{"compound": "NiMnO₃", "space_group": "R3̄", "system": "temperature: 300", "method": "Boltzmann equation in PET-OMat, on a structure that the potential relaxed and DFT didn't", "mean lattice thermal conductivity κ_L at 300 K (BTE, machine learning potential) [W m⁻¹ K⁻¹]": 19.30, "largest principal value of the lattice thermal conductivity tensor at 300 K (machine learning interatomic potential, phonon BTE) [W m⁻¹ K⁻¹]": 19.98, "lowest directional lattice thermal conductivity at 300 K from the Boltzmann transport equation with a machine-learning interatomic potential [W m⁻¹ K⁻¹]": 17.95, "ratio of κ_L along the most conductive direction to that along the least conductive at 300 K (Boltzmann transport, ML interatomic potential)": 1.11, "average isotopically pure lattice thermal conductivity at 300 K (BTE, machine-learning potential) [W m⁻¹ K⁻¹]": 19.61, "MLIP-BTE average phonon linewidth normalized by frequency at 300 K [%]": 1.00}
{"compound": "OsS2", "space_group": "Pa-3", "system": "temperature: 300", "method": "Boltzmann equation in PET-MAD, on a structure that the potential relaxed and DFT didn't", "mean lattice thermal conductivity κ_L at 300 K (BTE, machine learning potential) [W m⁻¹ K⁻¹]": 31.65, "largest principal value of the lattice thermal conductivity tensor at 300 K (machine learning interatomic potential, phonon BTE) [W m⁻¹ K⁻¹]": 31.65, "lowest directional lattice thermal conductivity at 300 K from the Boltzmann transport equation with a machine-learning interatomic potential [W m⁻¹ K⁻¹]": 31.65, "ratio of κ_L along the most conductive direction to that along the least conductive at 300 K (Boltzmann transport, ML interatomic potential)": 1.00, "average isotopically pure lattice thermal conductivity at 300 K (BTE, machine-learning potential) [W m⁻¹ K⁻¹]": 33.17, "MLIP-BTE average phonon linewidth normalized by frequency at 300 K [%]": 0.51}
{"compound": "Cs₂Mg₃Te₄", "space_group": "Ibam", "system": "temperature: 300", "method": "Boltzmann equation in PET-MAD, on a structure that the potential relaxed and DFT didn't", "mean lattice thermal conductivity κ_L at 300 K (BTE, machine learning potential) [W m⁻¹ K⁻¹]": 0.61, "largest principal value of the lattice thermal conductivity tensor at 300 K (machine learning interatomic potential, phonon BTE) [W m⁻¹ K⁻¹]": 0.76, "lowest directional lattice thermal conductivity at 300 K from the Boltzmann transport equation with a machine-learning interatomic potential [W m⁻¹ K⁻¹]": 0.42, "ratio of κ_L along the most conductive direction to that along the least conductive at 300 K (Boltzmann transport, ML interatomic potential)": 1.84, "average isotopically pure lattice thermal conductivity at 300 K (BTE, machine-learning potential) [W m⁻¹ K⁻¹]": 0.63, "MLIP-BTE average phonon linewidth normalized by frequency at 300 K [%]": 2.72}
{"compound": "Zn₂PI", "space_group": "Pna2₁", "system": "temperature: 300", "method": "Boltzmann equation in PET-MAD, on a structure that the potential relaxed and DFT didn't", "mean lattice thermal conductivity κ_L at 300 K (BTE, machine learning potential) [W m⁻¹ K⁻¹]": 0.87, "largest principal value of the lattice thermal conductivity tensor at 300 K (machine learning interatomic potential, phonon BTE) [W m⁻¹ K⁻¹]": 0.96, "lowest directional lattice thermal conductivity at 300 K from the Boltzmann transport equation with a machine-learning interatomic potential [W m⁻¹ K⁻¹]": 0.82, "ratio of κ_L along the most conductive direction to that along the least conductive at 300 K (Boltzmann transport, ML interatomic potential)": 1.17, "average isotopically pure lattice thermal conductivity at 300 K (BTE, machine-learning potential) [W m⁻¹ K⁻¹]": 0.88, "MLIP-BTE average phonon linewidth normalized by frequency at 300 K [%]": 4.86}
{"compound": "SnRuSe", "space_group": "Pmn21", "system": "temperature: 300", "method": "Boltzmann equation in PET-MAD, on a structure that the potential relaxed and DFT didn't", "mean lattice thermal conductivity κ_L at 300 K (BTE, machine learning potential) [W m⁻¹ K⁻¹]": 11.65, "largest principal value of the lattice thermal conductivity tensor at 300 K (machine learning interatomic potential, phonon BTE) [W m⁻¹ K⁻¹]": 12.10, "lowest directional lattice thermal conductivity at 300 K from the Boltzmann transport equation with a machine-learning interatomic potential [W m⁻¹ K⁻¹]": 11.00, "ratio of κ_L along the most conductive direction to that along the least conductive at 300 K (Boltzmann transport, ML interatomic potential)": 1.10, "average isotopically pure lattice thermal conductivity at 300 K (BTE, machine-learning potential) [W m⁻¹ K⁻¹]": 12.42, "MLIP-BTE average phonon linewidth normalized by frequency at 300 K [%]": 0.53}
{"compound": "Al₄SiC₄", "space_group": "P6₃mc", "system": "temperature: 300", "method": "Boltzmann equation in PET-MAD, on a structure that the potential relaxed and DFT didn't", "mean lattice thermal conductivity κ_L at 300 K (BTE, machine learning potential) [W m⁻¹ K⁻¹]": 18.93, "largest principal value of the lattice thermal conductivity tensor at 300 K (machine learning interatomic potential, phonon BTE) [W m⁻¹ K⁻¹]": 21.75, "lowest directional lattice thermal conductivity at 300 K from the Boltzmann transport equation with a machine-learning interatomic potential [W m⁻¹ K⁻¹]": 13.31, "ratio of κ_L along the most conductive direction to that along the least conductive at 300 K (Boltzmann transport, ML interatomic potential)": 1.63, "average isotopically pure lattice thermal conductivity at 300 K (BTE, machine-learning potential) [W m⁻¹ K⁻¹]": 19.03, "MLIP-BTE average phonon linewidth normalized by frequency at 300 K [%]": 1.30}
{"compound": "BaThV₂O₆", "space_group": "P2₁/m", "system": "temperature: 300", "method": "Boltzmann equation in PET-OMat, on a structure that the potential relaxed and DFT didn't", "mean lattice thermal conductivity κ_L at 300 K (BTE, machine learning potential) [W m⁻¹ K⁻¹]": 3.29, "largest principal value of the lattice thermal conductivity tensor at 300 K (machine learning interatomic potential, phonon BTE) [W m⁻¹ K⁻¹]": 4.10, "lowest directional lattice thermal conductivity at 300 K from the Boltzmann transport equation with a machine-learning interatomic potential [W m⁻¹ K⁻¹]": 2.42, "ratio of κ_L along the most conductive direction to that along the least conductive at 300 K (Boltzmann transport, ML interatomic potential)": 1.69, "average isotopically pure lattice thermal conductivity at 300 K (BTE, machine-learning potential) [W m⁻¹ K⁻¹]": 3.29, "MLIP-BTE average phonon linewidth normalized by frequency at 300 K [%]": 2.59}
{"compound": "Cu6ThO8", "space_group": "Fm-3m", "system": "temperature: 300, grain: 50", "method": "Boltzmann equation in PET-OMat, on a structure that the potential relaxed and DFT didn't", "mean lattice thermal conductivity κ_L at 300 K (BTE, machine learning potential) [W m⁻¹ K⁻¹]": 9.53, "largest principal value of the lattice thermal conductivity tensor at 300 K (machine learning interatomic potential, phonon BTE) [W m⁻¹ K⁻¹]": 9.53, "lowest directional lattice thermal conductivity at 300 K from the Boltzmann transport equation with a machine-learning interatomic potential [W m⁻¹ K⁻¹]": 9.53, "ratio of κ_L along the most conductive direction to that along the least conductive at 300 K (Boltzmann transport, ML interatomic potential)": 1.00, "average isotopically pure lattice thermal conductivity at 300 K (BTE, machine-learning potential) [W m⁻¹ K⁻¹]": 9.60, "MLIP-BTE average phonon linewidth normalized by frequency at 300 K [%]": 2.25}